DFT results

| compound | symmetry | functional | V/N [Å3/atom] |
|---|---|---|---|
| Ti6C5F | C2/m | DFT (r2SCAN) | 10 |